First-principles data

Q: What does DFT-r2SCAN give for lithium niobate (space group No. 62)?
A: The bulk over shear modulus is 1.12, the longitudinal sound speed is 7.38 km/s, the transverse sound speed is 4.71 km/s, the mean sound speed is 5.17 km/s, the Debye temperature is 702 K and the minimum lattice thermal conductivity is 1.9 W/(m K).
In the lab, LiNbO3 (R3c) shows a longitudinal speed of sound of 6570 m/s, a transverse speed of sound of 3600 m/s (single crystal, quasi-shear wave, about 5 deg from Z axis in Y-Z plane) and a Debye temperature of 503 K (diffraction, niobium-rich crystal, X-ray Debye-Waller factor).

Q: What does DFT-r2SCAN give for TiInMgS4 (space group No. 74)?
A: The field gradient Vzz (Mg) is 0.34 ×10²¹ V/m², the field gradient's asymmetry (Mg) is 0.50, the quadrupole coupling size (Mg) is 1.63 MHz, the highest NQR line (Mg) is 0.468 MHz, the field gradient Vzz (In) is 4.11 ×10²¹ V/m² and the field gradient's asymmetry (In) is 0.39.

Q: What does DFT-r2SCAN give for Ca2CuGa (space group P21/m) (remark: metallic, and in good metals electrons carry most of the heat)?
A: The bulk over shear modulus is 2.31, the longitudinal sound speed is 4.19 km/s, the transverse sound speed is 2.19 km/s, the mean sound speed is 2.45 km/s, the Debye temperature is 249 K and the minimum lattice thermal conductivity is 0.56 W/(m K).

Task: estimate the r2SCAN+U result for MoAgF6 (space group No. 2).
Answer: electrons per atom (filled shells, Ag 4d) 9.9, band centre from the valence band top (filled shells, Ag 4d) -1.14 eV, electrons per atom (filled shells, Mo 4d) 3.1, band centre from the valence band top (filled shells, Mo 4d) -5.78 eV, electrons per atom (filled shells, F 2p) 5.5 and band centre from the valence band top (filled shells, F 2p) -4.87 eV

Q: What does DFT-r2SCAN give for the 155Gd Mössbauer spectrum of OsCoGdSi2 (space group No. 119)?
A: The isomer shift against a source in SmPd3 (Gd) is 0.49 mm/s, the quadrupole coupling (Gd) is -5.59 mm/s, the field gradient Vzz (Gd) is -12.7 ×10²¹ V/m² and the field gradient's asymmetry (Gd) is 0.00.

Q: What does DFT-r2SCAN give for ordered ScIn0.25Al0.75 (space group No. 51)?
A: The electrons per atom (filled shells, Al 3p) is 2.4 and the band centre from the Fermi level (filled shells, Al 3p) is -2.63 eV.

Task: estimate the DFT-r2SCAN result for CaLa2Ni9 (space group R3m).
Answer: site moments (Ca) -0.04 μB

Task: estimate the r2SCAN+U result for kröhnkite-type Na2Mn(SO4)2·2H2O.
Answer: mean electron mass 0.54 electron masses

Task: estimate the r2SCAN+rVV10 result for NaK2SbCl6 (space group No. 14).
Answer: energy of formation -1.80 eV per atom

Task: estimate the DFT-r2SCAN result for Au6AgZr (space group No. 12) (remark: metallic, and in good metals electrons carry most of the heat).
Answer: bulk over shear modulus 4.44, longitudinal sound speed 3.44 km/s, transverse sound speed 1.43 km/s, mean sound speed 1.62 km/s, Debye temperature 184 K and minimum lattice thermal conductivity 0.51 W/(m K)

Task: estimate the DFT-HSE06 result for GaScI4 (space group No. 12).
Answer: calculated band gap 1.17 eV

Q: What does r2SCAN+rVV10 give for Rb3Pr2HoTe6 (space group C2/m)?
A: The hole mass (along a) is 0.40 m_e, the hole mass (along b) is 0.40 m_e and the hole mass (normal to the ab plane) is 2.4 m_e.

Task: estimate the r2SCAN with spin–orbit coupling result for Na7O2I3 (space group No. 139).
Answer: valence spin splitting 0.00 meV, valence spin splitting coefficient α 0.00 eV Å, conduction spin splitting 0.00 meV and conduction spin splitting coefficient α 0.00 eV Å

Task: estimate the DFT-r2SCAN result for SrZnAsO5H (space group No. 19).
Answer: energy of formation -1.98 eV per atom

Task: estimate the DFT-r2SCAN result for CaBa2F6 (space group No. 71).
Answer: nearest neighbours (Ca–F) 2.38 Å and nearest neighbours (Ba–F) 2.63 Å

Task: estimate the r2SCAN+rVV10 result for NpRbH2Br8 (space group No. 2).
Answer: electron mass (along b) 6.0 m_e

Task: estimate the r2SCAN+rVV10 result for Y5FrS8 (space group No. 12).
Answer: field gradient Vzz (Fr) -18.0 ×10²¹ V/m² and field gradient's asymmetry (Fr) 0.99

Q: What does DFT-HSE06 give for RhKCsF6 (space group No. 149)?
A: The calculated least direct gap is 2.39 eV.

Q: What does DFT-r2SCAN give for AuAg2Ba5 (space group No. 15)?
A: The states at the Fermi level per eV per atom of its element (Ba 5d) is 1.02, the states at the Fermi level per eV per atom of its element (Ag 4d) is 0.022 and the states at the Fermi level per eV per atom of its element (Au 5d) is 0.033.

Task: estimate the r2SCAN+rVV10 shifted to the HSE06 gap result for GaKSe3 (space group No. 1).
Answer: refractive index at 589 nm (at 37° from c) 2.23, refractive index at 589 nm (at 17° from b) 2.38 and refractive index at 589 nm (at 31° from a) 2.55

Task: estimate the DFT-r2SCAN result for Cu3BaAs2 (space group No. 12).
Answer: absorption of a small sphere in water (400 to 700 nm) 13 μm²/μm³ and absorption of a small sphere in water (700 to 1350 nm) 9.2 μm²/μm³

Task: estimate the DFT-r2SCAN result for AgH4F5 (space group No. 88).
Answer: volume 10.9 Å³ per atom

Q: What does DFT-r2SCAN give for MgRuRhSb (space group F-43m)?
A: The energy of formation is -0.41 eV per atom.

Q: What does r2SCAN+rVV10 give for MgSc2Br6 (space group C2/m)?
A: The largest spin moment within a sphere is 0.59 μB.

Task: estimate the DFT-r2SCAN result for Na2PtIr2Se6 (space group C2/m).
Answer: mean Bader basin volume (Na) 10.1 Å³, mean Bader basin volume (Pt) 18.1 Å³, mean Bader basin volume (Ir) 17.9 Å³ and mean Bader basin volume (Se) 28.6 Å³

Q: What does DFT-r2SCAN give for AlCr3C (space group No. 221)?
A: The electrons per atom (filled shells, Cr 3d) is 5.1, the band centre from the Fermi level (filled shells, Cr 3d) is -2.23 eV, the electrons per atom (filled shells, Al 3p) is 2.3, the band centre from the Fermi level (filled shells, Al 3p) is -2.94 eV, the electrons per atom (filled shells, C 2p) is 3.3 and the band centre from the Fermi level (filled shells, C 2p) is -4.82 eV.

Q: What does r2SCAN+rVV10 give for PuS2Br2 (space group No. 12)?
A: The electron mass within layers is 46 m_e, the electron density of states mass is 16 m_e, the effective density of conduction states at 300 K is 1.7e+21 per cm³, the distance to the next conduction band of its spin is 0.04 eV, the hole mass is 7.9 m_e and the hole mass within layers is 13 m_e.

Task: estimate the DFT-HSE06 result for Gd4SiCl6 (space group Pbam).
Answer: calculated band gap 0.00 eV

Q: What does DFT-r2SCAN give for scandium tellurite (space group No. 62)?
A: The mean Bader basin volume (Sc) is 8.7 Å³, the mean Bader basin volume (Te) is 16.8 Å³ and the mean Bader basin volume (O) is 14.4 Å³.

Q: What does r2SCAN+U give for Np2Ba2O7 (space group No. 74)?
A: The mean Bader basin volume (Ba) is 24.5 Å³, the mean Bader basin volume (Np) is 15.5 Å³ and the mean Bader basin volume (O) is 15.5 Å³.

Q: What does r2SCAN+U give for MnEuTeO6 (space group No. 149)?
A: The states at Fermi level with spin-orbit coupling is 0.34 per eV per atom.

Q: What does DFT-r2SCAN give for Al2NiV (space group No. 123)?
A: The absorption of a small sphere in water (400 to 700 nm) is 13 μm²/μm³ and the absorption of a small sphere in water (700 to 1350 nm) is 4.9 μm²/μm³.